Computed values

Task: estimate the r2SCAN+rVV10 with HSE06 band edges result for SrZnO₂(100) [Pnma] contacted by NbSb₂(001) [C2/m] (remark: this method failed a lab check: a barrier's change between two metals on one substrate).
Answer: n-type SBH 1.65 eV and p-type SBH 2.20 eV

Task: estimate the r2SCAN with HSE06 band edges result for V₂Ga₅ on ZnO(0001) (remark: this method failed its lab check).
Answer: n-type SBH 0.18 eV and p-type SBH 2.32 eV

Task: estimate the r2SCAN with HSE06 band edges result for Y₅Si₃ on Si(100), with interfacial H (remark: this method failed its lab check).
Answer: n-type SBH 0.10 eV and p-type SBH 1.02 eV

Q: What does r2SCAN with HSE06 band edges give for YIn₃ on Si(111) (remark: this method failed its lab check)?
A: The n-type SBH is 0.26 eV and the p-type SBH is 0.86 eV.